Calculated properties

Task: estimate the LDA result for Zr4CoPt (P4/mcc, no. 124).
Answer: density of states within about 0.4 eV of the Fermi level 1.193 states/eV per atom